DFT results

According to r2SCAN+D4, Na2LiAg3C6 (R32) has a one-third of the trace of the high-frequency dielectric tensor of 3.578, a n_avg (long-wavelength limit, mean over directions) of 1.892 and a birefringence n_∥ − n_⊥ relative to the optic axis of 0.465. At the DFT (PBEsol) level, ordered Sn0.75Si0.25O2 (C2) shows a one-third of the trace of the high-frequency dielectric tensor of 2.702 and a n_avg (long-wavelength limit, mean over directions) of 1.644. At the r2SCAN meta-GGA level, CsKBe2Br6 (Cm) (+1.5% biaxial strain in the (100) plane, other dimensions held) shows a one-third of the trace of the high-frequency dielectric tensor of 2.701 and a n_avg (long-wavelength limit, mean over directions) of 1.644. According to DFT (PBEsol), NaTlSeTe (I212121) (keeping the NaInSeTe lattice) (remark: doubtful) has a one-third of the trace of the high-frequency dielectric tensor of 7.883 and a n_avg (long-wavelength limit, mean over directions) of 2.808. According to DFT (PBEsol), La3Tl3Se2STe3 (Cm) has a one-third of the trace of the high-frequency dielectric tensor of 9.002 and a n_avg (long-wavelength limit, mean over directions) of 3.000. According to DFT (PBEsol), Mg6TeS5 (Pm) has a one-third of the trace of the high-frequency dielectric tensor of 4.483 and a n_avg (long-wavelength limit, mean over directions) of 2.117. At the r2SCAN meta-GGA level, ScAg3As2O8 (C2/m) (uniaxial strain ∥ [010]: +3%) shows a one-third of the trace of the high-frequency dielectric tensor of 4.070 and a n_avg (long-wavelength limit, mean over directions) of 2.018. At the r2SCAN meta-GGA level, Al4NP2As (Pmm2) ([001] axis strained by +1%, remaining dimensions unchanged) (remark: doubtful) shows a one-third of the trace of the high-frequency dielectric tensor of 7.675 and a n_avg (long-wavelength limit, mean over directions) of 2.770. According to DFT (PBEsol), MgCdSeS (I41md) (remark: doubtful) has a one-third of the trace of the high-frequency dielectric tensor of 8.224 and a n_avg (long-wavelength limit, mean over directions) of 2.868. According to DFT (PBEsol), YLuGe2O7 (C2) (remark: doubtful: the cells may differ in a second way, such as a distortion that only some of them made, so their differences needn't come from the stated change) has a one-third of the trace of the high-frequency dielectric tensor of 3.600. According to BLYP, Li2MgBr2Cl2 (Cmmm) has a one-third of the trace of the high-frequency dielectric tensor of 3.062 and a n_avg (long-wavelength limit, mean over directions) of 1.750. According to DFT (PBEsol), Ba2Cu2Cd2S5 (C2/m) ([001] axis strained by +2%, remaining dimensions unchanged) (remark: doubtful) has a one-third of the trace of the high-frequency dielectric tensor of 7.242 and a n_avg (long-wavelength limit, mean over directions) of 2.691.